Computed values

formula; symmetry; system; theory; remark; result
the gas-phase dissociative electron attachment e⁻ + AlMe2(OH) → AlMe2⁻ + OH; -; -; PBE0-D3(BJ)//ωB97X-D3(BJ); not checked against measurements; 0 K thermochemical threshold energy 4.59 eV
SF₆/Rh(111), clean surface; -; molecular adsorption, coverage 1.01 nm⁻²; r2SCAN+rVV10; at best metastable, as a reacted form is lower in r2SCAN+rVV10; "q_ads (Bader, net) -0.06 e; change in work function on adsorption (ΔΦ) -0.20 eV"
Ge at the Σ17 (530)[001] symmetric tilt grain boundary in bcc Mo; -; substituting on the most compressed Mo site, one solute atom per 0.87 nm²; DFT (r2SCAN); this method missed its lab check; energy of the segregated solute minus that of the solute on a substitutional site in bulk Mo -0.50 eV
surface reaction SiCl₃CH₃(a) → SiCl₂CH₃(a) + Cl(a) on the Si termination of hexagonal MoSi₂(10-11); -; -; optB88-vdW//rev-vdW-DF2; not checked against measurements; reaction energy at infinite separation of the adsorbed species -0.63 eV
wurtzite Al₀.₇₅Sc₀.₂₅N in which Be replaces 18.8% of the cations and 6.25% of the N sites are left vacant for charge compensation; -; relaxed lattice parameters and positions (zero stress), one Al₂₇Sc₁₂Be₉N₄₅ SQS, no configurational averaging; DFT (LDA); the same calculation in r2SCAN+rVV10 missed its lab check; kt² 26.8 %
initially bare Cu(111), after adding 9.1 Cl per nm²; -; one impact of a neutral 25 eV Ar atom, incident along the normal, on a line that passes 0.30 Å from Cu 0.5 Å below the top and 1.30 Å from Cu 2.5 Å below the top, slab at 0 K, depths below the host's highest atom, negative above it; r2SCAN molecular dynamics; one trajectory, not a mean; "total kinetic energy of the slab atoms after 40.9 fs 16.23 eV; total kinetic energy of the slab atoms after 58.3 fs 14.59 eV; total kinetic energy of the slab atoms after 76 fs 12.00 eV; total kinetic energy of the slab atoms after 92.5 fs 10.82 eV; total kinetic energy of the slab atoms after 108.9 fs 9.41 eV; total kinetic energy of the slab atoms after 125.1 fs 7.42 eV"
clean W(110); -; "tetrakis(tert-butoxo)hafnium adsorbed on a full inhibitor layer of ethanol (bound by EtOH → C2H5O* + ½ H2; 6.7 per nm²), less one molecule per cell,, surface cell area 1.48 nm²"; transition-state theory on rev-vdW-DF2//r2SCAN+rVV10; "not checked against measurements; the reference layer relaxed to a lower form; with estimated vibrations"; log10 k_des (k_des in s⁻¹) for desorption of the intact molecule at 150 °C 12.7
an O vacancy holding one H in amorphous In-Zn oxide (In:Zn = 1:3); -; mean over sites; hybrid DFT (HSE06); "a learned potential made the glass; not checked against measurements; in r2SCAN it would probably ionise first at some sites"; smallest single-jump barrier for metal-bonded H to form a hydroxyl group, charge state +1 1.23 eV
amorphous phase of InGaZnO₄ (3 K/ps quench); -; O atom (bonded to 2 Ga and 2 Zn at 1.93 to 2.16 Å), pristine, quenched model 2; HSE06 on r2SCAN geometries; "such values missed their lab check; a learned potential made the glass"; ¹⁷O C_Q 3.49 MHz
monoclinic HfO₂; P2₁/c; interstitial cobalt atom, charge +1, spin 1, about Ci symmetry, nucleus: O with 1 Co at 2.04 Å and 3 Hf at 2.11 to 2.15 Å, 2.04 Å from the atom with the most spin, mean of 2 alike; PBEsol on HSE06 geometries; -; "isotropic ¹⁷O hyperfine constant A_iso -17.1 MHz; oxygen-17 anisotropic hyperfine constant b, defined by A∥ = a + 2b -4.27 MHz; e²qQ/h for ¹⁷O 2.01 MHz; atomic spin population (Voronoi partitioning) 0.040 electrons"
Nb₂SnC MAX phase; -; after r2SCAN structural relaxation; LAK; -; "areal ballistic conductance for transport normal to the (0001) plane 0.448 ×10¹⁵ S/m²; areal ballistic conductance for transport normal to the (10-10) plane 0.710 ×10¹⁵ S/m²; areal ballistic conductance for transport normal to the (11-20) plane 0.695 ×10¹⁵ S/m²; areal ballistic conductance for transport normal to the (10-11) plane 0.703 ×10¹⁵ S/m²"
aqueous cleavage of the Hf-O bond of Hf(OH)3-OY(OH)2(H2O) (a cluster model of doped or mixed HfO2) by HCl; -; reactants plus 3 explicit H2O, preformed etchant complex conc. 1 M, incoming group attaches to the metal first; PBE0-D3(BJ)/SMD//B3LYP-D4; "this method missed its lab check; the change with temperature is unreliable; the metal has fewer neighbors than in many solids, so may react far more easily than its film; the metal may hold too few waters; ωB97M-V's barriers on metals are below measured ones; forms with a further bridge, which can be much lower, were left out"; per-bond log10 TST rate (rate in s⁻¹) for 1 M preassociated etchant at T = 80 °C 3.6
amorphous Al₂O₃ surface bearing 7.2 OH groups per nm²; -; "reaction [C5H7O2]* + Hf(NMe2)4 → NMe2* + [C5H7O2]Hf(NMe2)3* (Hf(NMe2)4 = tetrakis(dimethylamido)hafnium) at a full inhibitor layer of acetylacetone (enol) (bound by Hacac + OH* → C5H7O2* + H2O; 3.6 per nm²), less one molecule per cell,, surface cell area 1.11 nm²"; ωB97M-V//r2SCAN+rVV10; "not checked against measurements; one patch of a glass that a learned potential made; the slab has a lower form"; reaction energy before product desorption, relative to the separated reactants 0.26 eV
reaction 3 MoCl5(g) + SiCl4(g) + 19/2 H2(g) → Mo3Si(s) + 19 HCl(g); -; -; RPBE//rev-vdW-DF2; this method missed its lab check, putting depositions too far uphill; "electronic energy change of the reaction, ΔE 2.97 eV; Gibbs free energy of reaction at 200 °C and 1 bar partial pressure of each gas -0.82 eV; Gibbs free energy of reaction at 300 °C and 1 bar partial pressure of each gas -1.62 eV; Gibbs free energy of reaction at 400 °C and 1 bar partial pressure of each gas -2.40 eV"
wurtzite InN; P63mc; interstitial Zn; r2SCAN with HSE06 band edges; "a further charge may be stable; a lower state may be missing; this method missed its lab check"; "highest stable charge state 2 e; minimum stable charge q_min 0.00 e"
the gas-phase dissociative electron attachment e⁻ + Se(vinyl) → Se + C2H3⁻; -; -; ωB97M-V//ωB97X-D3(BJ); not checked against measurements; 0 K thermochemical threshold energy 2.50 eV